ordered K0.5Na0.5CaIBr2 in No. 38 / SevenNet-0 (machine-learned potential) / lowest zone-centre optic mode frequency (negative when imaginary) 24.98 cm⁻¹
V2C in P-31m / rSCAN / ΔEf -0.61 eV atom⁻¹ [experiment: V2C (phase not stated): formation enthalpy = -147.5 kJ/mol (298 K)]